Calculated properties

YSc2Al6 (P6/mmm), (10-10) surface, 20.1 Å film by SG4 (remark: doubtful: it includes the strain energy of another functional's geometry) -> surface formation energy 1.46 J/m²
MgScZr (I4mm), (110) surface, 11.3 Å film by DFT-HSE06 (remark: doubtful: it includes the strain energy of another functional's geometry) -> surface formation energy 1.42 J/m²
Mg2Ga2Al3 (110) surface (C2/m, monoclinic), slab thickness = 11.2 Å by DFT (LDA) (remark: doubtful: it includes the strain energy of another functional's geometry) -> surface formation energy 1.01 J/m²
TiTa4W5 (P4/mmm), (110) surface, 4.5 Å film by DFT-PBEsol -> surface formation energy 3.06 J/m²
La2AgCu (110) surface (P4/mmm, tetragonal), slab thickness = 10.5 Å by HISS (remark: doubtful: it includes the strain energy of another functional's geometry) -> surface formation energy 0.82 J/m²
Sn5Te6 (110) surface (C2/m, monoclinic), slab thickness = 6.2 Å by DFT-HSE06 (remark: doubtful: it includes the strain energy of another functional's geometry) -> surface formation energy 0.14 J/m²
InGa2AlO6 (001) surface (C2/c, monoclinic), slab thickness = 10.4 Å by DFT-PBEsol -> surface formation energy 1.39 J/m²
IrPt (001) surface (I41/amd, tetragonal), slab thickness = 15.5 Å by DFT-PBEsol -> surface formation energy 2.77 J/m²
BaAg2 (11-20) surface (P6/mmm, hexagonal), slab thickness = 14.4 Å by mBEEF (remark: doubtful: it includes the strain energy of another functional's geometry) -> surface formation energy 0.55 J/m²
Pt3AuSb8 (0001) surface (R-3, rhombohedral), slab thickness = 3.8 Å by DFT-r2SCAN -> surface formation energy 0.59 J/m²
LuCuO2 (R-3m), (11-20) surface, 6.8 Å film by DFT-PBEsol -> surface formation energy 1.06 J/m²
Li4UO5 (110) surface (I4/m, tetragonal), slab thickness = 4.7 Å by PBEsol+SOC -> surface formation energy 0.58 J/m²